DFT results

We ran r2SCAN on r2SCAN+rVV10 geometries on a surface Mo atom (bonded to O and 10 Mo, and to 2 F of the adsorbate; 1.1 Å below the adsorbate-free surface's top heavy atom) beside reacted ClF3 (split into Cl (on Mo) and 3 × F (on Mo)) on Mo(110) with half a monolayer of O adsorbed at three-fold hollows in a (2×1) pattern (coverage 0.89 × 10¹⁴ cm⁻²) (remark: other products may be lower) and found that its Mo Bader charge (ground state) is 0.71 e and its atoms-in-molecules (AIM) charge on Mo with the core vacancy present and its charge counted is 0.26 e.